Computed values

PBEsol on r2SCAN geometries run on cubic ZrN (space group Fm-3m), Fe diffusing by the vacancy mechanism, substitutional on the Zr site, paired with V_Zr (remark: not checked against measurements; activation energies built on it missed their lab check) finished: migration barrier (in all three dimensions) = 2.96 eV, top of the highest hop in which the guest moves (above the lowest guest-vacancy pair) = 2.96 eV
r2SCAN+rVV10 run on Si(100)-(2×1), with one H on each dimer atom, reaction Si-H* + AlMeCl2 → Si-AlCl2* + CH4 (ligand exchange on a hydrogen-ended surface), 1.18 nm² cell finished: zero-point correction to the activation barrier (from the adsorbed state) = -0.03 eV, zero-point correction to the transition-state energy (relative to the separated reactants) = -0.02 eV, zero-point correction to the adsorption energy before reaction = 0.02 eV, zero-point correction to the reaction energy (from the separated reactants to the separated products) = 0.07 eV